DFT results

a substrate-free Hf0.5Zr0.5O2 film with a thickness of 6 cation layers, cut parallel to the (100) plane of the polar Pca21 crystal (P_s along c, interleaved Hf and Zr atomic layers, double-sided H2O adsorption, 4 per side per 26 Å² cell) was studied in r2SCAN on r2SCAN+rVV10 geometries (remark: not checked against measurements), where its E_rel w.r.t. monoclinic P21/c bulk and H2O(g) at 0 K equals -204.6 meV per cation and its total energy of the corresponding bulk phase relative to the bulk m-phase (P21/c) equals 54.6 meV per cation.

Within one-shot HSE06 on r2SCAN+rVV10 orbitals and geometries, an unsupported 2-cation-layer ZrO2 (-111) slab cleaved from the monoclinic P21/c phase (double-sided H2O adsorption, 4 per side per 44 Å² cell) (remark: not checked against measurements) is found to have an E_rel w.r.t. monoclinic P21/c bulk and H2O(g) at 0 K of -201.7 meV per cation.